Calculated properties

Compound, Space group, Theory, Result
ReKO₂F₄, "P-42₁m, No. 113", r2SCAN+rVV10, electron effective mass for density of states calculations 28 mₑ; conduction-band effective DOS at 300 K 3.7e+21 per cm³; gap to the next-higher conduction band 0.00 eV; ΔE(VB1–VB2) 0.00 eV
C₁₅H₁₅BrN₂O₃, "P-1, No. 2", r2SCAN+rVV10, electron effective mass for density of states calculations 6.1 mₑ; conduction-band effective DOS at 300 K 3.8e+20 per cm³; gap to the next-higher conduction band 0.04 eV; m_h 15 mₑ; hole density-of-states effective mass 10 mₑ; hole effective density of states (Nv) at 300 K 8.1e+20 per cm³
CrGaMgO₄, "P4₁22, No. 91", r2SCAN+U, electron effective mass for density of states calculations 0.61 mₑ; conduction-band effective DOS at 300 K 1.2e+19 per cm³; energy of the next same-spin conduction band above the lowest conduction band 0.05 eV; m_h 14 mₑ; hole density-of-states effective mass 22 mₑ; hole effective density of states (Nv) at 300 K 2.6e+21 per cm³
CaRh2TeO6, R3, r²SCAN, electron effective mass for density of states calculations 2.3 mₑ; conduction-band effective DOS at 300 K 8.7e+19 per cm³; gap to the next-higher conduction band 0.00 eV; m_h 3.6 mₑ; hole density-of-states effective mass 13 mₑ; hole effective density of states (Nv) at 300 K 1.2e+21 per cm³
In₂ScKCl₆, "R-3, No. 148", r2SCAN+rVV10, electron effective mass for density of states calculations 8.1 mₑ; conduction-band effective DOS at 300 K 5.8e+20 per cm³; gap to the next-higher conduction band 0.00 eV; m_h 3.4 mₑ; hole density-of-states effective mass 4.3 mₑ; hole effective density of states (Nv) at 300 K 2.3e+20 per cm³
LiBaNpF8, I-4, r²SCAN, electron effective mass for density of states calculations 32 mₑ; conduction-band effective DOS at 300 K 4.5e+21 per cm³; energy of the next same-spin conduction band above the lowest conduction band 0.00 eV; energy of the opposite-spin conduction band minimum above the CBM 0.94 eV; hole density-of-states effective mass 18 mₑ; hole effective density of states (Nv) at 300 K 2e+21 per cm³
Rb₂CsBr₃, "P-3m1, No. 164", r2SCAN+rVV10, electron effective mass for density of states calculations 0.38 mₑ; conduction-band effective DOS at 300 K 5.9e+18 per cm³; gap to the next-higher conduction band 1.28 eV; m_h 3.5 mₑ; hole density-of-states effective mass 6.9 mₑ; hole effective density of states (Nv) at 300 K 4.5e+20 per cm³
K₂S₂O₈, "P-1, No. 2", r²SCAN, electron effective mass for density of states calculations 21 mₑ; conduction-band effective DOS at 300 K 2.4e+21 per cm³; gap to the next-higher conduction band 1.78 eV; m_h 29 mₑ; hole density-of-states effective mass 21 mₑ; hole effective density of states (Nv) at 300 K 2.4e+21 per cm³
C₅H₆ClN₃O₃, "P2₁/c, No. 14", r2SCAN+rVV10, electron effective mass for density of states calculations 6.8 mₑ; conduction-band effective DOS at 300 K 4.4e+20 per cm³; gap to the next-higher conduction band 0.00 eV; m_h 9.5 mₑ; hole density-of-states effective mass 11 mₑ; hole effective density of states (Nv) at 300 K 9.3e+20 per cm³
MnNaCsCl₆, "P312, No. 149", r2SCAN+U+rVV10, electron effective mass for density of states calculations 7.1 mₑ; conduction-band effective DOS at 300 K 4.7e+20 per cm³; energy of the next same-spin conduction band above the lowest conduction band 0.01 eV; energy of the opposite-spin conduction band minimum above the CBM 1.75 eV; m_h 26 mₑ; hole density-of-states effective mass 24 mₑ
AcScB₂O₆, "R-3, No. 148", r²SCAN, electron effective mass for density of states calculations 5.2 mₑ; conduction-band effective DOS at 300 K 3e+20 per cm³; gap to the next-higher conduction band 0.24 eV; m_h 5.0 mₑ; hole density-of-states effective mass 7.8 mₑ; hole effective density of states (Nv) at 300 K 5.5e+20 per cm³
Be₂K₂Si₃O₉, "P2₁/c, No. 14", r²SCAN, electron effective mass for density of states calculations 0.52 mₑ; conduction-band effective DOS at 300 K 9.4e+18 per cm³; gap to the next-higher conduction band 0.99 eV; m_h 12 mₑ; hole density-of-states effective mass 13 mₑ; hole effective density of states (Nv) at 300 K 1.2e+21 per cm³
WBaN₃, "P1, No. 1", r²SCAN, electron effective mass for density of states calculations 2.0 mₑ; conduction-band effective DOS at 300 K 6.8e+19 per cm³; gap to the next-higher conduction band 0.34 eV; m_h 1.4 mₑ; hole density-of-states effective mass 2.0 mₑ; hole effective density of states (Nv) at 300 K 7.3e+19 per cm³
HfCaLi₂Se₄, "P2/m, No. 10", r²SCAN, electron effective mass for density of states calculations 0.95 mₑ; conduction-band effective DOS at 300 K 2.3e+19 per cm³; gap to the next-higher conduction band 1.49 eV; m_h 0.67 mₑ; hole density-of-states effective mass 1.5 mₑ; hole effective density of states (Nv) at 300 K 4.8e+19 per cm³
BaI₂·2H₂O, "C2/c, No. 15", r²SCAN, electron effective mass for density of states calculations 0.31 mₑ; conduction-band effective DOS at 300 K 4.3e+18 per cm³; gap to the next-higher conduction band 0.82 eV; m_h 1.2 mₑ; hole density-of-states effective mass 3.5 mₑ; hole effective density of states (Nv) at 300 K 1.6e+20 per cm³
C₆H₅BKN₃, "P-1, No. 2", r2SCAN+rVV10, electron effective mass for density of states calculations 6.7 mₑ; conduction-band effective DOS at 300 K 4.3e+20 per cm³; gap to the next-higher conduction band 0.00 eV; m_h 33 mₑ; hole density-of-states effective mass 14 mₑ; hole effective density of states (Nv) at 300 K 1.3e+21 per cm³